DFT results

At the PBEsol level, BaP (No. 12) shows a ΔH_f of -1.03 eV/atom.
At the PET-OMat-S+D3(BJ) (machine-learned potential) level, Rb2P3N3 (No. 69) (remark: doubtful: it relaxed to a cell whose proportions differ from the given one's by over 8%) shows a ΔH_f of 0.05 eV/atom.
At the MS1 level, TaTiMo3 (No. 107) shows a ΔH_f of -0.14 eV/atom.
At the MS2 level, Y3LiNiCuAl3 (P-6) (remark: doubtful: it includes the strain energy of another functional's geometry) shows a ΔH_f of -0.41 eV/atom.